r2SCAN predicts that KLiO6V2 (space group C2/c, no. 15) has a magnitude of e²qQ/h at the Li site of 0.098 MHz, a highest zero-field quadrupole resonance frequency of the Li nuclei of 0.050 MHz, a V-site Vzz of -3.57 ×10²¹ V/m², an asymmetry parameter of the electric field gradient at V of 0.14, a magnitude of e²qQ/h at the V site of 4.49 MHz and a highest zero-field quadrupole resonance frequency of the V nuclei of 0.961 MHz.

r2SCAN+rVV10 predicts that Rb2SSe2V (space group C2/m, no. 12) has a magnitude of e²qQ/h at the S site of 3.19 MHz and a highest zero-field quadrupole resonance frequency of the S nuclei of 1.63 MHz.

r2SCAN+rVV10 predicts that BrInS (space group P3m1, no. 156) has a magnitude of e²qQ/h at the S site of 9.07 MHz, a highest zero-field quadrupole resonance frequency of the S nuclei of 4.54 MHz, a Br-site Vzz of -2.04 ×10²¹ V/m², an asymmetry parameter of the electric field gradient at Br of 0.00, a magnitude of e²qQ/h at the Br site of 15.2 MHz and a highest zero-field quadrupole resonance frequency of the Br nuclei of 7.61 MHz.

r2SCAN gives Ti4CoNi (space group P4/mcc) a magnitude of e²qQ/h at the Co site of 43.7 MHz, a highest zero-field quadrupole resonance frequency of the Co nuclei of 9.37 MHz and a Ni-site Vzz of 0.04 ×10²¹ V/m².